crystal, space group, case, functional, remark, result
cobalt nickel silicide Co2Ni3Si10, #71, -, DFT (PBEsol), -, density of states N(E) averaged over approximately EF ± 0.4 eV 0.178 states/eV per atom
NiCo3Si8, Cmmm, -, DFT (PBEsol), -, density of states N(E) averaged over approximately EF ± 0.4 eV 0.270 states/eV per atom
cobalt gallium aluminum oxide Co2GaAlO5, #194, -, PBE+U, -, maximum site-projected spin moment 2.690 Bohr magnetons
In4BP5, #8, -1% (001) biaxial strain, r2SCAN meta-GGA, -, lattice constant a 12.99 Å; lattice parameter b 3.920 Å; lattice parameter c 9.801 Å; crystallographic density Dx 4.696 g/cm^3; mean NN distance 2.322 Å; shortest In nearest-neighbour distance 2.505 Å
tungsten carbide W6C5, #12, -, DFT-LDA, doubtful: it includes the strain energy of another functional's geometry, E_form 0.0 eV atom⁻¹
MoW3S5Se3, #156, -, rev-vdW-DF2, -, V/N 19 A^3/atom
Al4Sb2AsP, #111, -, DFT (PBE), -, E_form -0.3 eV atom⁻¹
strontium hafnium manganese oxide Sr2HfMnO6, #123, -, DFT (PBE), not the ground state, lattice constant a 4.037 Å; lattice parameter c 7.891 Å; crystallographic density Dx 6.515 g/cm^3; mean NN distance 2.113 Å; shortest Hf nearest-neighbour distance 2.019 Å; longest Hf bond length in the first coordination shell 2.086 Å
NbSbBr, #156, -, DFT-LDA, doubtful: it includes the strain energy of another functional's geometry, E_form -0.5 eV atom⁻¹
cadmium manganese titanium oxide CdMnTi2O6, #148, R-3 atomic arrangement with 100% mixed pairs, r2SCAN meta-GGA, -, computed VBM–CBM gap 2.0 eV
copper indium aluminum oxide Cu2InAlO4, #164, -, r2SCANh, -, computed smallest direct gap 2.671 eV
ordered Hf0.2Ti0.8N, #71, under 4 GPa pressure, DFT (PBE), -, V/N 10 A^3/atom
GaAl2As2P, P3m1, -, DFT-LDA, -, ΘD (elastic) 407.4 K
potassium gold fluoride K2AuF4, #12, relaxed from C2/m, DFT (PBE), -, V/N 18 A^3/atom
magnesium cadmium zinc selenide Mg2CdZnSe4, #123, -1.5% (110) biaxial strain, r2SCAN meta-GGA, doubtful, density of states N(E) averaged over approximately EF ± 0.2 eV 0.061 states/eV per atom
Ga3AlP4, Cm, +1.5% biaxial strain in the (001) plane, GFN1-xTB (tight binding), -, V/N 23 A^3/atom